Mn$_3$Si in Pmmn, (100) face, film 10.2 angstroms in thickness by DFT-PBEsol (remark: doubtful) -> electronic density of states near the Fermi level (within about 0.2 eV) 0.995 states/eV per atom, spin polarisation in the vicinity of the Fermi level -5.44 %, max. atomic spin moment m$_s$ 2.159 Bohr magnetons
CsCl-type RuSi in Pm-3m, Pd-for-Ru substitution (Pd$_{\mathrm{Ru}}$), 1/16 substitution by hybrid DFT (HSE06) -> electronic density of states near the Fermi level (within about 0.4 eV) 0.197 states/eV per atom
GaB$_2$P$_2$Sb in P3m1, (11-20) face, film 7.2 angstroms in thickness by hybrid DFT (HSE06) -> CBM depth below vacuum 4.35 eV
K5LiSb2 in R-3m, Cd substituting for Li, 1 in 4 by MS-PBEl (remark: doubtful: the moment doesn't fit the electron count, so bands are partly filled on this k-mesh) -> computed largest eigenvalue gap in the neighborhood of the Fermi level 0.929 eV, computed gap between the highest occupied and lowest unoccupied levels 0.000 eV
PdCsO$_6$I in P312 by HSE12+SOC -> computed direct gap E$_g$,dir 3.848 eV
Sn$_8$PtCo in C222 by DFT (r2SCAN) -> volume 22.9 Å^3/atom
NiPt$_2$Fe in C2/m by r2SCAN+rVV10 -> electronic density of states near the Fermi level (within about 0.4 eV) 0.632 states/eV per atom, spin polarisation in the vicinity of the Fermi level -55.65 %, max. atomic spin moment m$_s$ 3.493 Bohr magnetons
Zn$_2$SrK$_2$S$_4$ in C2/m, (010) face, film 8.0 angstroms in thickness by PBEsol+D3(BJ) -> CBM depth below vacuum 2.23 eV
Mg2Cd3S2Se3 in Cm, (010) surface, 4.2 Å film by DFT-PBEsol -> CBM depth below vacuum 3.65 eV
HfZrW2C4 in C2/m, neutral Hf vacancy, 32-atom cell by r2SCAN+SOC -> electronic density of states near the Fermi level (within about 0.4 eV) 0.199 states/eV per atom
RuB in Immm, (010) face, film 12.3 angstroms in thickness by hybrid DFT (HSE06) -> electronic density of states near the Fermi level (within about 0.2 eV) 0.316 states/eV per atom
CdPb$_2$O$_2$I$_2$ in C2/m by rVV10 -> average electron effective mass 0.44 m₀
Zr2TiIn in P4/mmm, neutral In vacancy, 32-atom cell by r2SCAN+SOC -> electronic density of states near the Fermi level (within about 0.4 eV) 1.107 states/eV per atom
Hg$_2$CdSeTe$_2$ in Imm2 by r2SCAN+D3(BJ)+SOC (remark: doubtful: it includes the strain energy of another functional's geometry) -> heat of formation -0.34 eV/atom
ZnHg$_4$Se$_2$Te$_3$ in Imm2, neutral Se self-interstitial (Se$_{\mathrm{i}}$), 30-atom supercell by hybrid DFT (HSE06) -> computed largest eigenvalue gap in the neighborhood of the Fermi level 0.323 eV, computed gap between the highest occupied and lowest unoccupied levels 0.323 eV
La2CuZn4Al3 in P-4m2, neutral Zn vacancy (site 2 of 3), 30-atom cell, from the pure elements by DFT (r2SCAN) -> energy of formation 1.38 eV
BiSrNa, (10-10)-oriented film, approximately 7 Å thick, indexed in the unit cell of the ordered structure by HISS+SOC -> CBM depth below vacuum 2.79 eV
Ti$_3$Pb$_2$O$_8$ in C2/m by MACE-MPA-0 (machine-learned potential) -> bulk modulus 97 GPa
CaMg6Cu6 in P6/mmm, neutral Mg vacancy (15-fold site), 39-atom cell by DFT-PBEsol -> electronic density of states near the Fermi level (within about 0.4 eV) 0.451 states/eV per atom
Sn$_3$Ge$_3$Se$_2$Te$_4$ in P1, Ga-for-Ge substitution (Ga$_{\mathrm{Ge}}$) (site 3 of 3), 1/6 substitution by r2SCAN+rVV10 -> ΔE$_{sub}$ -0.29 eV
PbZrMg$_2$ in P4/mmm by DFT-PBEsol -> electronic density of states near the Fermi level (within about 0.4 eV) 0.495 states/eV per atom
CdK$_2$CsF$_5$ in Immm, neutral F-site vacancy (V$_{\mathrm{F}}$) (next to 2 Cd), 36-atom supercell by hybrid DFT (HSE06) -> computed largest eigenvalue gap in the neighborhood of the Fermi level 3.906 eV, computed gap between the highest occupied and lowest unoccupied levels 1.349 eV, total spin magnetic moment of the cell 1 Bohr magnetons, max. atomic spin moment m$_s$ 0.062 Bohr magnetons
RhPt2Al4 in R-3m by PET-OMat-S (machine-learned potential) -> bulk modulus 158 GPa
In3Ga4Sb7 in P1, neutral In vacancy (site 2 of 3), 28-atom cell by DFT-PBEsol -> computed gap between the highest occupied and lowest unoccupied levels 0.000 eV
NiRh in I4$_1$/amd, (100) face, film 3.6 angstroms in thickness by PET-OMat-S (machine-learned potential) -> surface energy 2.27 J/m2
Sn$_2$In$_2$AgAu$_7$ in C2/m, Al-for-Sn substitution (Al$_{\mathrm{Sn}}$), 1/4 substitution by AM05 (remark: doubtful: it includes the strain energy of another functional's geometry) -> ΔE$_{sub}$ 0.26 eV
Ga$_4$InP$_5$ in R3m, (11-20) face, film 7.8 angstroms in thickness by MACE-MPA-0+D3(BJ) (machine-learned potential) -> surface energy 0.89 J/m2
VZr$_2$Hf$_2$Se$_{10}$ in C2/m by rVV10 -> heat of formation -1.14 eV/atom
Ti2Pd2In in P4/mbm, (100) surface, 14.7 Å film by SOGGA (remark: doubtful: it includes the strain energy of another functional's geometry) -> surface energy 2.06 J/m2
AlNb$_4$C$_2$P in P-6m2, neutral Al-on-Nb antisite defect (Al$_{\mathrm{Nb}}$) (site 1 of 2), 32-atom cell, μ$_i$ = μ$_i$(pure element) by r2SCAN+SOC -> energy of formation 2.36 eV
CoAu2AgIn in P3m1, Al substituting for Co, 1 in 6 by HISS (remark: doubtful) -> total spin magnetic moment of the cell 10.66 Bohr magnetons
NbTa$_2$VC$_4$ in R3m, (11-20) face, film 4.6 angstroms in thickness by HISS -> electronic density of states near the Fermi level (within about 0.2 eV) 0.260 states/eV per atom